ωB97X-D3(BJ) run on vapor-phase ligand metathesis of HfH3Cl with SiH4 giving HfH4 and SiH3Cl finished: distance between the Hf and Cl atoms of the reacting bond in the first reactant = 2.32 angstrom, first-reactant Mayer bond order for the Hf–Cl bond that undergoes reaction = 1.15, Hirshfeld charge q_Hf in reactant 1 = 0.72 e, Si–H interatomic distance for the bond undergoing reaction in the second reactant = 1.48 angstrom, Mayer bond index for the Si-H bond that reacts in the second reactant = 0.96, Si Hirshfeld charge (reactant 2) = 0.29 e
ωB97X-D3(BJ) run on pre-reactive complex for gas-phase ligand exchange between HfH3Cl and BH3 to form HfH4 and BH2Cl, singlet finished: Hf–Cl distance (bond broken in the reaction) = 2.33 angstrom, Hf-Cl Mayer bond order (bond broken by the reaction) = 1.16, B–H distance (bond broken in the reaction) = 1.26 angstrom, B-H Mayer bond order (bond broken by the reaction) = 0.65, Hf–H separation for the bond created by the reaction = 2.09 angstrom, Hf–H Mayer BO (bond made in the reaction) = 0.32